Calculated properties

orthorhombic NiGe2 (#64), interstitial Se atom by r2SCAN → total magnetic moment of the cell with one extra Se atom relative to the pristine cell 0.00 Bohr magnetons